Computed values

Compound & Space group & System & Method & Remark & Result & measured \\
\hline
monoclinic Sc2Ge4TaNbO16 & C2 & - & SevenNet-l3i5+D3(BJ) (machine-learned potential) & - & shear modulus (Hill average) 73.03 GPa; Young's modulus (Hill average) 196.4 GPa; highest zone-centre vibration of the computed cell 786.8 cm⁻¹; energy of mixing from ScGe2NbO8 and ScGe2TaO8 in the I-4 structure -0.145 meV/atom; Poisson's ratio (Hill average) 0.344; longitudinal speed of sound in a polycrystal 7.054 km/s & - \\
trigonal SnPb2S2Se & P3m1 & neutral Pb monovacancy (next to 3 S and 3 Se), 24-atom supercell & PBE & - & mean outward shift of the defect site's first shell of neighbours 0.210 Å; largest shift of a host atom 0.349 Å & - \\
monoclinic MoW3Si8 & C2/m & neutral H interstitial defect, 36-atom supercell, elemental reference states & PBE & - & formation energy 1.41 eV & - \\
rhombohedral Y2CO & R-3m & (10-10)-oriented surface, 6.0 Å thick film & PBE & - & work function 3.41 eV & - \\
orthorhombic ZrHf3O8 & Pmm2 & neutral Hf monovacancy (site 1 of 2), 24-atom supercell & PBE & doubtful & mean outward shift of the defect site's first shell of neighbours 0.165 Å; largest shift of a host atom 0.281 Å & - \\
trigonal PdCo2 & P-3m1 & (11-20)-oriented surface, 6.6 Å thick film & RPBE & - & computed band gap 0.00 eV & - \\
trigonal Cr3Ag2Se4S2Te & P3 & - & rev-vdW-DF2 & - & density of states within about 0.4 eV of the Fermi level 0.462 states/eV per atom; spin polarisation near the Fermi level 68.97 %; largest spin moment on one atom 0.736 μB & - \\
cubic antiperovskite Na3OCl & - & Se substituting for Cl, 1 out of 8 & mBJ & - & net spin moment of the cell 1 μB; largest spin moment on one atom 0.118 μB & - \\
InBi2SbTe3Se3 & - & neutral antisite Sb on the Bi sublattice (next to 4 Se and 2 Te) in a sheet, 20-atom supercell & r²SCAN+D3(BJ) & - & electron affinity 4.75 eV & - \\
galena (PbS) & Fm-3m & (001)-oriented surface, 12.0 Å thick film & HSE06 & - & computed smallest direct gap 1.946 eV & bulk PbS (rocksalt, Fm-3m): smallest direct gap 0.41 eV (300 K, direct) \\
rhombohedral GeBi2Te4 & R3m & sheet, 1-layer-thick film & r²SCAN+rVV10 & doubtful & ionization potential 4.77 eV & - \\
delta-TiH2 & - & (110)-oriented surface, 7.7 Å thick film & RPBE & - & work function 2.55 eV & - \\
alpha-PbO2-type SnO2 & Pbcn & - & LDA & doubtful: it includes the strain energy of another functional's geometry & formation energy -2.02 eV per atom & SnO2 (rutile, P42/mnm): formation enthalpy -138.8 kcal/mol \\
alpha-Sn & Fd-3m & (111)-oriented surface, film thickness: 11.3 Å, termination: H & PET-OMat-S (machine-learned potential) & - & surface energy relative to the bulk and H2 molecules 0.346 J/m² & - \\
alpha-GeTe & R3m & (11-20)-oriented surface, 10.6 Å thick film & HSEsol & - & ionization potential 5.24 eV & - \\
monoclinic W2SeTe3 & C2/m & - & rev-vdW-DF2 & - & lattice constant a 28.52 Å; lattice constant b 3.476 Å; lattice constant c 6.016 Å; density 9.423 g/cm³; mean distance to the nearest neighbour 2.644 Å; β of the conventional cell 101.4 ° & - \\